{"compound": "ordered Ta0.25Nb0.75Fe3", "space_group": "Im-3m, no. 229", "method": "DFT (PBEsol)", "formation energy [eV per atom]": -0.04}
{"compound": "U4B3C5", "space_group": "Pmm2, no. 25", "method": "DFT (r2SCAN)", "formation energy [eV per atom]": -0.45}
{"compound": "Cs2VOF5", "space_group": "I4mm, no. 107", "method": "DFT (PBEsol)", "formation energy [eV per atom]": -2.88}
{"compound": "vanadyl molybdate (VMoO5)", "space_group": "Cm, no. 8", "method": "hybrid DFT (HSE06)", "remark": "doubtful: it includes the strain energy of another functional's geometry", "formation energy [eV per atom]": -2.06}
{"compound": "La2PtGa", "space_group": "P2_1/m, no. 11", "method": "OFR2", "remark": "doubtful: it includes the strain energy of another functional's geometry", "formation energy [eV per atom]": -0.89}
{"compound": "Rh4PdPt3O8", "space_group": "R-3m", "method": "MACE-MPA-0 (machine-learned potential)", "formation energy [eV per atom]": -0.60}
{"compound": "YIr4Ge6", "space_group": "I-42m", "method": "rev-vdW-DF2", "remark": "doubtful: it includes the strain energy of another functional's geometry", "formation energy [eV per atom]": -0.38}
{"compound": "InSeO3F", "space_group": "P-1, no. 2", "method": "DFT (LDA)", "remark": "doubtful: it includes the strain energy of another functional's geometry", "formation energy [eV per atom]": -1.69}
{"compound": "RbZnP", "space_group": "P-6m2, no. 187", "method": "DFT (PBEsol)", "formation energy [eV per atom]": -0.42}
{"compound": "NaAgF2", "space_group": "R-3m, no. 166", "method": "DFT (PBEsol)", "formation energy [eV per atom]": -1.80}
{"compound": "Ni2CuAl2", "space_group": "R3m", "method": "hybrid DFT (HSE06)", "remark": "doubtful: it includes the strain energy of another functional's geometry", "formation energy [eV per atom]": -0.25}
{"compound": "lithium metaplumbate (Li2PbO3)", "space_group": "C2/c, no. 15", "method": "DFT (PBEsol)", "formation energy [eV per atom]": -1.49}
{"compound": "Sr8TeSe3H8", "space_group": "C2/m, no. 12", "method": "hybrid DFT (HSE06)", "formation energy [eV per atom]": -1.19}
{"compound": "LaRuIn4", "space_group": "Pmma, no. 51", "method": "PET-OMat-S (machine-learned potential)", "formation energy [eV per atom]": -0.34}
{"compound": "RaPdO2", "space_group": "Cmcm, no. 63", "method": "DFT (PBEsol)", "formation energy [eV per atom]": -1.58}
{"compound": "YGaO3", "space_group": "R-3c, no. 167", "method": "DFT (LDA)", "formation energy [eV per atom]": -3.00}